DFT results

Task: estimate the HSE06 result for the (10-11) surface plane of Pt2PdSi4 [R-3m] (9.9 Å thick layer).
Answer: work function 4.98 eV

Q: What does r2SCAN+SOC give for Pd5Sn [C2/m]?
A: The density of states within about 0.2 eV of the Fermi level is 0.613 states/eV per atom.

Task: estimate the PET-MAD-S 1.6 (machine-learned potential) result for the (10-10) surface of Y3RuAl3Sn2 [P-62m] (18.6 Å film).
Answer: surface energy 1.24 J/m²

Task: estimate the SevenNet-l3i5 (machine-learned potential) result for a neutral Ca vacancy in CaRhAsF [P4/nmm] (32-atom cell, from the pure elements).
Answer: formation energy 1.87 eV